DFT results

cobalt nickel copper silicide (CoNiCuSi) (F-43m, No. 216) | r²SCAN | mean Bader basin volume V_Bader of Co 10.7 Å³ | mean Bader basin volume V_Bader of Ni 10.9 Å³ | mean Bader basin volume V_Bader of Cu 9.9 Å³ | mean Bader basin volume V_Bader of Si 11.4 Å³